First-principles data

B2 MnPd, (001) biaxial strain, ε = +0.5% by PBEsol → net magnetic moment 0.0 μB/atom